Within HSE06, tetragonal MgPb4SSe2Te2 [I4mm] is found to have a mean atomic volume of 30.0 Å^3/atom.